Q: What does r2SCAN give for an undercoordinated Si atom with two Si neighbours and one O neighbour near the interface of an Al-doped HfO2/SiO2 stack on Si(001) (0.5 Å above the lower Si(001)/SiO2 interface, in the Si, interface 4) (remark: one site in one model; shallow levels aren't counted)?
A: The charge state stable for all Fermi levels in the Si band gap is 0.00 e.

Q: What does HISS give for a regular Si-Si bond with added H and Cl near the interface of SiO2 on Si(001) (model 2) (1.9 Å from interface 1 on the Si side) (remark: one site in one model; shallow levels aren't counted)?
A: The charge state stable for all Fermi levels in the Si band gap is 0.00 e.

Task: estimate the HSE06 result for a Si dangling bond (backed by two Si and one O) with B in place of the Si near the interface of Al2O3 on Si(001) (0.6 Å above the lower Si(001)/Al2O3 interface, in the Si, interface 2) (remark: one site in one model; shallow levels aren't counted).
Answer: charge state stable for all Fermi levels in the Si band gap 0.00 e

Q: What does TASK give for interstitial O near the Si4O5N2/Si(001) interface (0.9 Å into the Si from interface 2, bonded to 2 Si at charge 0) (remark: one site in one model; shallow levels aren't counted)?
A: The charge state stable for all Fermi levels in the Si band gap is 0.00 e.